Simulation summary

formula  symmetry  case  theory  result
In2AlP3  Cm  (010) surface, 12.2 Å film  HSE06  calculated minimum direct band gap 2.237 eV
BeZnS₂  Pmc2₁  -  HSEsol  calculated minimum direct band gap 4.334 eV; orientationally averaged effective hole mass (harmonic average) 0.568 m_0
ZrSe2I2  C2/m  sheet, 3 layers  HSE03+SOC  calculated minimum direct band gap 1.722 eV
Ga3NAsSb  Cm  (010) surface, 5.7 Å film  r2SCAN  calculated minimum direct band gap 1.029 eV